First-principles data

[hybrid DFT (HSE06)] tetragonal Hf2CO (P4/nmm): density of states within about 0.2 eV of the Fermi level = 0.277 states/eV per atom
[PBEsol+SOC] cubic CuAg (Fd-3m), cell parameters taken from PdAg (remark: doubtful): density of states within about 0.2 eV of the Fermi level = 0.333 states/eV per atom
[DFT (r2SCAN)] tetragonal MoAuZn (P4mm): density of states within about 0.2 eV of the Fermi level = 0.580 states/eV per atom, Drude plasma energy (mean over directions) = 5.668 eV, Drude plasma energy (in the basal plane) = 6.123 eV, Drude plasma energy (along c) = 4.624 eV, resistivity times mean free path, ρλ (mean over directions) = 9.764 10⁻¹⁶ Ω m², resistivity times mean free path, ρλ (in the basal plane) = 8.474 10⁻¹⁶ Ω m²
[r2SCAN+rVV10] Pt8Sn (I4/mmm): density of states within about 0.2 eV of the Fermi level = 0.933 states/eV per atom
[optB88-vdW] PbSi2CGe2 (Imm2): density of states within about 0.2 eV of the Fermi level = 0.365 states/eV per atom
[rev-vdW-DF2] orthorhombic BaAsF (Cmcm), biaxially strained by +2% in the (001) plane, cell otherwise fixed (remark: doubtful): density of states within about 0.2 eV of the Fermi level = 0.180 states/eV per atom
[r2SCAN+SOC] trigonal CaLa2Te3 (P-3m1), [0001], [1-100] shear strain component = +1.8%: density of states within about 0.2 eV of the Fermi level = 0.451 states/eV per atom, energy relative to the unstrained cell = 1.406 meV/atom, shear stress = 0.744 GPa
[DFT-PBEsol] orthorhombic Hf2ZrN (Immm): density of states within about 0.2 eV of the Fermi level = 0.683 states/eV per atom, mean Fermi velocity = 3.039 10⁵ m/s
[vdW-DF2] Sc2AgAl (P4/mmm), on the lattice of Sc2CuAl: density of states within about 0.2 eV of the Fermi level = 0.753 states/eV per atom, mean Fermi velocity = 2.807 10⁵ m/s
[hybrid DFT (HSE06)] Ba3GeN (Pm-3m), on the lattice of Ba3SnN: density of states within about 0.2 eV of the Fermi level = 1.302 states/eV per atom
[r2SCAN+SOC] Cu3SnTe4 (I-42m): density of states within about 0.2 eV of the Fermi level = 0.422 states/eV per atom
[PBEsol+SOC] Ta2AlC MAX phase (P63/mmc), -1.2% biaxial strain in the (10-10) plane: density of states within about 0.2 eV of the Fermi level = 0.360 states/eV per atom
[DFT-PBEsol] Sc2NiAs (Amm2): density of states within about 0.2 eV of the Fermi level = 0.665 states/eV per atom, mean Fermi velocity = 2.622 10⁵ m/s, shear modulus (Hill average) = 64.34 GPa, Young's modulus (Hill average) = 161.9 GPa, Poisson's ratio (Hill average) = 0.258, longitudinal speed of sound in a polycrystal = 6.046 km/s
[vdW-DF2] tetragonal Mg2AsCl (P4/mmm): density of states within about 0.2 eV of the Fermi level = 0.162 states/eV per atom, mean Fermi velocity = 3.451 10⁵ m/s, shear modulus (Hill average) = 27.07 GPa, Young's modulus (Hill average) = 66.39 GPa, elastic constant C11 = 66.27 GPa, elastic constant C12 = 22.40 GPa
[hybrid DFT (HSE06)] trigonal PbSi3 (P3m1), cell parameters taken from SnSi3: density of states within about 0.2 eV of the Fermi level = 0.081 states/eV per atom
[r2SCAN+rVV10] tetragonal NiPtAl2 (I-4m2): density of states within about 0.2 eV of the Fermi level = 0.226 states/eV per atom, mean Fermi velocity = 8.160 10⁵ m/s
[r2SCAN+SOC] monoclinic Ba2LaZrO6 (C2/m), P = 8 GPa: density of states within about 0.2 eV of the Fermi level = 0.750 states/eV per atom
[DFT-PBEsol] SrTiPt2Ga (I-4m2): density of states within about 0.2 eV of the Fermi level = 0.992 states/eV per atom, shear modulus (Hill average) = 27.42 GPa, Young's modulus (Hill average) = 76.07 GPa, elastic constant C11 = 123.9 GPa, elastic constant C12 = 102.2 GPa, elastic constant C13 = 97.52 GPa
[optB88-vdW] orthorhombic TiIrPtFe (Pmmm): density of states within about 0.2 eV of the Fermi level = 0.889 states/eV per atom, mean Fermi velocity = 3.231 10⁵ m/s, spin polarisation near the Fermi level = -23.85 %, largest spin moment on one atom = 2.290 μB
[r2SCAN+rVV10] tetragonal NiNbAl2 (P4/mmm): density of states within about 0.2 eV of the Fermi level = 0.532 states/eV per atom, mean Fermi velocity = 4.235 10⁵ m/s, Drude plasma energy (mean over directions) = 4.541 eV, Drude plasma energy (in the basal plane) = 4.565 eV, Drude plasma energy (along c) = 4.492 eV, resistivity times mean free path, ρλ (mean over directions) = 11.43 10⁻¹⁶ Ω m²
[mBEEF] MgPt5 (Cmmm), +1.5% uniaxial strain along [100], other dimensions held: density of states within about 0.2 eV of the Fermi level = 0.748 states/eV per atom
[TM] WC-type NbN, P = 2.5 GPa: density of states within about 0.2 eV of the Fermi level = 0.103 states/eV per atom
[r2SCAN+rVV10] Ga3AlSb3N (Pmm2): density of states within about 0.2 eV of the Fermi level = 0.087 states/eV per atom
[hybrid DFT (HSE06)] rhombohedral LaPt2Al (R-3m): density of states within about 0.2 eV of the Fermi level = 0.439 states/eV per atom, mean Fermi velocity = 6.453 10⁵ m/s, shear modulus (Hill average) = 37.00 GPa, Young's modulus (Hill average) = 99.64 GPa, elastic constant C11 = 182.1 GPa, elastic constant C12 = 86.47 GPa